Calculations on magnesium copper sulfide (MgCu3S4) [P4mm] (at 8 GPa) with SevenNet-l3i5 (machine-learned potential) yield a volume of 15.9 Å³/atom.
Calculations on a 2D sheet of PtZrS2Se2 (+3% uniaxial strain along a shortest lattice vector) with GGA-PBEsol (remark: doubtful) yield an ionization potential of 5.84 eV.
Calculations on intermetallic RuCuAl [Imma] with GGA-PBEsol yield a volume of 13.8 Å³/atom.
With MACE-MPA-0 (machine-learned potential), we obtain for sodium zinc lead oxide (Na2ZnPbO4) [I-4m2] (at 3 GPa) a bulk modulus of 95 GPa.
With GGA-PBE, we obtain for rutile zinc difluoride [P42/mnm] (+2.4% biaxial strain in the (001) plane) an electron effective mass of 0.44 m_e.
With PBE+D4, we obtain for ordered CdS0.6Se0.4 [R3m] (-0.75% uniaxial strain along [0001]) a volume of 26.7 Å³/atom.
Calculations on manganese tin tantalum oxide (MnSnTa2O8) [C2/m] (+1.6% biaxial strain in the (100) plane) with GGA-PBEsol yield a magnetic moment of 0.42 μB/atom.
With WC, we obtain for AlGa2P2As [P3m1] an electron effective mass of 0.09 m_e.
Calculations on LaO (lanthanum monoxide) [Fm-3m] with GGA-PBEsol yield a density of states within about 0.2 eV of the Fermi level of 0.488 states/eV per atom, a mean Fermi velocity of 7.187 10⁵ m/s, a shear modulus (Hill average) of 68.17 GPa, a Young's modulus (Hill average) of 176.1 GPa, an elastic constant C11 of 280.5 GPa and an elastic constant C12 of 71.48 GPa.
Calculations on potassium iron sulfide (KFe2S6) [Fd-3m] with RPBE (remark: not the ground state) yield a computed band gap of 0.00 eV.
With PW91, we obtain for ordered Mg0.5Zn0.5O [P3m1] a computed band gap of 1.60 eV. In experiments on Mg0.5Zn0.5O (alloy), the band gap is 4.5 eV (film).
With GGA-PBEsol, we obtain for ordered Sc0.6In0.4N [I4/mmm] a lattice constant a of 3.203 Å, a lattice constant c of 22.87 Å, a density of 6.152 g/cm³, a mean distance to the nearest neighbour of 2.234 Å, a shortest distance from N to its first shell of neighbours of 2.187 Å and a longest distance from N to its first shell of neighbours of 2.337 Å.
Calculations on a 2D sheet of ordered PbS0.5Se0.5 with RPBE (remark: doubtful) yield an electron affinity of 2.71 eV.
Calculations on Be3CdS3Se [P3m1] with GLLB-SC yield an electron effective mass of 0.45 m_e.
Calculations on TiO2 (titania) [P42/nmc] (on the lattice of HfO2) with PBE0 yield a computed band gap of 3.90 eV. In experiments on unstrained TiO2 (phase not stated), the band gap is 3.2 eV (bulk).
With LDA, we obtain for gamma′-Fe4C [Pm-3m] a magnetic moment of 1.56 μB/atom.